First-principles data

When holes in the valence band of Li₂SrTa₂O₇ (space group I4/mmm) is calculated with r2SCAN + SOC, the Seebeck coefficient at 300 K (doping 1e+18 per cm³) is 656 μV/K, the Seebeck coefficient at 300 K (doping 1e+19 per cm³) is 459 μV/K, the Seebeck coefficient at 300 K (doping 1e+20 per cm³) is 271 μV/K and the Seebeck coefficient at 300 K (doping 1e+21 per cm³) is 137 μV/K.
When holes in Ag3AsS4 (space group P-43n) is calculated with r2SCAN + SOC (remark: The undoped crystal's own electrons and holes change the coefficient by 10 μV/K or more up to 10¹⁸ per cm³ at 600 K and up to 10¹⁹ at 900 K, and the second set's often at heavier doping and lower temperature too. Those values, of which some even have their sign reversed, hang on the gap, and on giving electrons and holes the same relaxation time. r2SCAN usually makes a gap too narrow. HSE06 gives these bands a gap of 1.38 eV), the Seebeck coefficient at 300 K (doping 1e+18 per cm³) is 659 μV/K, the Seebeck coefficient at 300 K (doping 1e+19 per cm³) is 461 μV/K, the Seebeck coefficient at 300 K (doping 1e+20 per cm³) is 267 μV/K and the Seebeck coefficient at 300 K (doping 1e+21 per cm³) is 100 μV/K.
When holes in the valence band of K₂Mg(CO₃)₂ (space group R3̄m) is calculated with HSE06 + SOC, the Seebeck coefficient at 300 K (doping 1e+18 per cm³) is 625 μV/K, the Seebeck coefficient at 300 K (doping 1e+19 per cm³) is 427 μV/K, the Seebeck coefficient at 300 K (doping 1e+20 per cm³) is 234 μV/K and the Seebeck coefficient at 300 K (doping 1e+21 per cm³) is 65 μV/K.
We ran r2SCAN + SOC on holes in HgInPSe (space group R3m) (remark: The undoped crystal's own electrons and holes change the coefficient by 10 μV/K or more up to 10¹⁸ per cm³ at 300 K, up to 10¹⁹ at 600 K and up to 10¹⁹ at 900 K, and the second set's often at heavier doping and lower temperature too. Those values, of which some even have their sign reversed, hang on the gap, and on giving electrons and holes the same relaxation time. r2SCAN usually makes a gap too narrow. HSE06 gives these bands a gap of 0.55 eV) and found that its Seebeck coefficient at 300 K (doping 1e+18 per cm³) is 403 μV/K, its Seebeck coefficient at 300 K (doping 1e+19 per cm³) is 240 μV/K, its Seebeck coefficient at 300 K (doping 1e+20 per cm³) is 122 μV/K and its Seebeck coefficient at 300 K (doping 1e+21 per cm³) is 44 μV/K.
We ran HSE06 + SOC on holes in the valence band of BaCaMgSbP (space group Cmc2₁) and found that its Seebeck coefficient at 300 K (doping 1e+18 per cm³) is 497 μV/K, its Seebeck coefficient at 300 K (doping 1e+19 per cm³) is 302 μV/K, its Seebeck coefficient at 300 K (doping 1e+20 per cm³) is 125 μV/K and its Seebeck coefficient at 300 K (doping 1e+21 per cm³) is 35 μV/K.
We ran HSE06 + SOC on holes in CaBi2Ta2O9 (space group Cmc21) and found that its Seebeck coefficient at 300 K (doping 1e+18 per cm³) is 724 μV/K, its Seebeck coefficient at 300 K (doping 1e+19 per cm³) is 526 μV/K, its Seebeck coefficient at 300 K (doping 1e+20 per cm³) is 330 μV/K and its Seebeck coefficient at 300 K (doping 1e+21 per cm³) is 158 μV/K.
We ran r2SCAN + SOC on conduction-band electrons in Bi₂TeS₅ (space group Cmcm) (remark: The undoped crystal's own electrons and holes change the coefficient by 10 μV/K or more up to 10¹⁹ per cm³ at 600 K and up to 10¹⁹ at 900 K, and the second set's often at heavier doping and lower temperature too. Those values hang on the gap, and on giving electrons and holes the same relaxation time. r2SCAN usually makes a gap too narrow. HSE06 gives these bands a gap of 0.59 eV) and found that its Seebeck coefficient at 300 K (doping 1e+18 per cm³) is -461 μV/K, its Seebeck coefficient at 300 K (doping 1e+19 per cm³) is -264 μV/K, its Seebeck coefficient at 300 K (doping 1e+20 per cm³) is -84 μV/K and its Seebeck coefficient at 300 K (doping 1e+21 per cm³) is -8 μV/K.
When holes in K2CaV2O7 (space group P-1) is calculated with HSE06 + SOC (remark: The holes are so heavy that they may hop rather than move in bands, which the calculation assumes), the Seebeck coefficient at 300 K (doping 1e+18 per cm³) is 713 μV/K, the Seebeck coefficient at 300 K (doping 1e+19 per cm³) is 514 μV/K, the Seebeck coefficient at 300 K (doping 1e+20 per cm³) is 316 μV/K and the Seebeck coefficient at 300 K (doping 1e+21 per cm³) is 118 μV/K.
When holes in the valence band of Cu₂CdSiSeS₃ (space group Cm) is calculated with r2SCAN + SOC (remark: The undoped crystal's own electrons and holes change the coefficient by 10 μV/K or more up to 10¹⁸ per cm³ at 900 K, and the second set's often at heavier doping and lower temperature too. Those values hang on the gap, and on giving electrons and holes the same relaxation time. r2SCAN usually makes a gap too narrow. HSE06 gives these bands a gap of 2.08 eV), the Seebeck coefficient at 300 K (doping 1e+18 per cm³) is 626 μV/K, the Seebeck coefficient at 300 K (doping 1e+19 per cm³) is 430 μV/K, the Seebeck coefficient at 300 K (doping 1e+20 per cm³) is 248 μV/K and the Seebeck coefficient at 300 K (doping 1e+21 per cm³) is 116 μV/K.
When holes in the valence band of Na₂BaSi₂O₆ (space group P2₁) is calculated with HSE06 + SOC, the Seebeck coefficient at 300 K (doping 1e+18 per cm³) is 686 μV/K, the Seebeck coefficient at 300 K (doping 1e+19 per cm³) is 488 μV/K, the Seebeck coefficient at 300 K (doping 1e+20 per cm³) is 290 μV/K and the Seebeck coefficient at 300 K (doping 1e+21 per cm³) is 101 μV/K.
We ran HSE06 + SOC on conduction-band electrons in MoO₃ (space group Pna2₁) and found that its Seebeck coefficient at 300 K (doping 1e+18 per cm³) is -546 μV/K, its Seebeck coefficient at 300 K (doping 1e+19 per cm³) is -351 μV/K, its Seebeck coefficient at 300 K (doping 1e+20 per cm³) is -188 μV/K and its Seebeck coefficient at 300 K (doping 1e+21 per cm³) is -69 μV/K.
We ran r2SCAN + SOC on holes in the valence band of K₂Pt(CN)₆ (space group P3̄1m) (remark: The holes are so heavy that they may hop rather than move in bands, which the calculation assumes) and found that its Seebeck coefficient at 300 K (doping 1e+18 per cm³) is 746 μV/K, its Seebeck coefficient at 300 K (doping 1e+19 per cm³) is 547 μV/K, its Seebeck coefficient at 300 K (doping 1e+20 per cm³) is 348 μV/K and its Seebeck coefficient at 300 K (doping 1e+21 per cm³) is 140 μV/K.
We ran r2SCAN + SOC on holes in RbLaNb2O7 (space group Imma) (remark: The holes are so heavy that they may hop rather than move in bands, which the calculation assumes) and found that its Seebeck coefficient at 300 K (doping 1e+18 per cm³) is 730 μV/K, its Seebeck coefficient at 300 K (doping 1e+19 per cm³) is 532 μV/K, its Seebeck coefficient at 300 K (doping 1e+20 per cm³) is 334 μV/K and its Seebeck coefficient at 300 K (doping 1e+21 per cm³) is 147 μV/K.
When electrons in SrRh2B2 (space group Fddd) is calculated with r2SCAN + SOC (remark: The undoped crystal's own electrons and holes change the coefficient by 10 μV/K or more up to 10²¹ per cm³ at 300 K, up to 10²¹ at 600 K and up to 10²¹ at 900 K, and the second set's often at heavier doping and lower temperature too. Those values, of which some even have their sign reversed, hang on the overlap, and on giving electrons and holes the same relaxation time. r2SCAN can close a real gap. HSE06 gives these bands no gap), the Seebeck coefficient at 300 K (doping 1e+18 per cm³) is 13 μV/K, the Seebeck coefficient at 300 K (doping 1e+19 per cm³) is 13 μV/K, the Seebeck coefficient at 300 K (doping 1e+20 per cm³) is 12 μV/K and the Seebeck coefficient at 300 K (doping 1e+21 per cm³) is 4 μV/K.
We ran r2SCAN + SOC on holes in Mg2Cd3Se5 (space group I-4m2) and found that its Seebeck coefficient at 300 K (doping 1e+18 per cm³) is 519 μV/K, its Seebeck coefficient at 300 K (doping 1e+19 per cm³) is 327 μV/K, its Seebeck coefficient at 300 K (doping 1e+20 per cm³) is 161 μV/K and its Seebeck coefficient at 300 K (doping 1e+21 per cm³) is 52 μV/K.
When conduction-band electrons in Bi₃TaO₇ (space group C222₁) is calculated with r2SCAN + SOC, the Seebeck coefficient at 300 K (doping 1e+18 per cm³) is -630 μV/K, the Seebeck coefficient at 300 K (doping 1e+19 per cm³) is -433 μV/K, the Seebeck coefficient at 300 K (doping 1e+20 per cm³) is -245 μV/K and the Seebeck coefficient at 300 K (doping 1e+21 per cm³) is -86 μV/K.
We ran r2SCAN + SOC on electrons in BaMo2TeO9 (space group P21) (remark: The electrons are so heavy that they may hop rather than move in bands, which the calculation assumes) and found that its Seebeck coefficient at 300 K (doping 1e+18 per cm³) is -778 μV/K, its Seebeck coefficient at 300 K (doping 1e+19 per cm³) is -580 μV/K, its Seebeck coefficient at 300 K (doping 1e+20 per cm³) is -382 μV/K and its Seebeck coefficient at 300 K (doping 1e+21 per cm³) is -190 μV/K.
We ran r2SCAN + SOC on conduction-band electrons in Ru₂HfSi (space group Fm3̄m) (remark: The undoped crystal's own electrons and holes change the coefficient by 10 μV/K or more up to 10¹⁸ per cm³ at 300 K, up to 10¹⁹ at 600 K and up to 10²⁰ at 900 K, and the second set's often at heavier doping and lower temperature too. Those values, of which some even have their sign reversed, hang on the gap, and on giving electrons and holes the same relaxation time. HSE06 gives these bands a gap of 0.80 eV) and found that its Seebeck coefficient at 300 K (doping 1e+18 per cm³) is -616 μV/K, its Seebeck coefficient at 300 K (doping 1e+19 per cm³) is -461 μV/K, its Seebeck coefficient at 300 K (doping 1e+20 per cm³) is -268 μV/K and its Seebeck coefficient at 300 K (doping 1e+21 per cm³) is -100 μV/K.
We ran r2SCAN + SOC on holes in BaIn2O4 (space group Pnma) (remark: The holes are so heavy that they may hop rather than move in bands, which the calculation assumes) and found that its Seebeck coefficient at 300 K (doping 1e+18 per cm³) is 777 μV/K, its Seebeck coefficient at 300 K (doping 1e+19 per cm³) is 578 μV/K, its Seebeck coefficient at 300 K (doping 1e+20 per cm³) is 380 μV/K and its Seebeck coefficient at 300 K (doping 1e+21 per cm³) is 184 μV/K.
We ran r2SCAN + SOC on conduction-band electrons in In(TeO₃)F (space group P2₁/c) and found that its Seebeck coefficient at 300 K (doping 1e+18 per cm³) is -600 μV/K, its Seebeck coefficient at 300 K (doping 1e+19 per cm³) is -402 μV/K, its Seebeck coefficient at 300 K (doping 1e+20 per cm³) is -212 μV/K and its Seebeck coefficient at 300 K (doping 1e+21 per cm³) is -60 μV/K.
We ran HSE06 + SOC on conduction-band electrons in yavapaiite-type BaHf(PO₄)₂ and found that its Seebeck coefficient at 300 K (doping 1e+18 per cm³) is -544 μV/K, its Seebeck coefficient at 300 K (doping 1e+19 per cm³) is -349 μV/K, its Seebeck coefficient at 300 K (doping 1e+20 per cm³) is -180 μV/K and its Seebeck coefficient at 300 K (doping 1e+21 per cm³) is -75 μV/K.
We ran HSE06 + SOC on holes in the valence band of SrBiBS₄ (space group C2/m) and found that its Seebeck coefficient at 300 K (doping 1e+18 per cm³) is 484 μV/K, its Seebeck coefficient at 300 K (doping 1e+19 per cm³) is 289 μV/K, its Seebeck coefficient at 300 K (doping 1e+20 per cm³) is 121 μV/K and its Seebeck coefficient at 300 K (doping 1e+21 per cm³) is 39 μV/K.
We ran r2SCAN + SOC on holes in the valence band of ScGe₂TaO₈ (space group I4̄m2) and found that its Seebeck coefficient at 300 K (doping 1e+18 per cm³) is 690 μV/K, its Seebeck coefficient at 300 K (doping 1e+19 per cm³) is 492 μV/K, its Seebeck coefficient at 300 K (doping 1e+20 per cm³) is 299 μV/K and its Seebeck coefficient at 300 K (doping 1e+21 per cm³) is 143 μV/K.
When conduction-band electrons in Li₂B₁₀H₁₀ (space group P6₄22) is calculated with HSE06 + SOC, the Seebeck coefficient at 300 K (doping 1e+18 per cm³) is -631 μV/K, the Seebeck coefficient at 300 K (doping 1e+19 per cm³) is -433 μV/K, the Seebeck coefficient at 300 K (doping 1e+20 per cm³) is -237 μV/K and the Seebeck coefficient at 300 K (doping 1e+21 per cm³) is -65 μV/K.